DFT results

Bi$_{2}$CuLu [P4/nmm]
functional: DFT-HSE06
mean atomic volume: 24.1 Å^3/atom

SnGeSi$_{4}$N$_{8}$ [Pm], +1% [100] uniaxial strain
functional: PET-MAD-S 1.6+D3(BJ) (machine-learned potential)
mean atomic volume: 11.6 Å^3/atom